First-principles data

r2SCAN+rVV10 predicts that CsLa2ThSb2Te2 in R-3m has a bulk modulus B of 43 GPa.

HSE06 hybrid DFT predicts that NaSnOF3 in Pnma has a theoretical band-gap energy of 4.95 eV.

r2SCAN meta-GGA gives chalcopyrite AgAlSe2 in I-42d an E_f of -0.74 eV per atom.

r2SCAN meta-GGA predicts that the titanium gallium nitride Ti3Ga2N2 in P-3m1 has an E_f of -1.22 eV per atom.

r2SCAN meta-GGA predicts that the copper zinc scandium sulfide CuZnScS3 in R3m has a mean atomic volume of 18.6 Å³/atom.

r2SCAN+rVV10 gives the (31-1) surface of Bi2O5 in C2/c a work function Φ of 6.30 eV.

HSE06 hybrid DFT gives the barium niobium oxide BaNb2O6 in Pbcn an E_f of -2.94 eV per atom.

r2SCAN+U+rVV10 predicts that Cu6GaO8 in Immm has a modulus of rigidity (G) of 30 GPa and a tensile modulus of 85 GPa.